Pb2Au4Zr3 [P-62m] by DFT-PBE (remark: doubtful: it includes the strain energy of another functional's geometry) => enthalpy of formation -0.23 eV per atom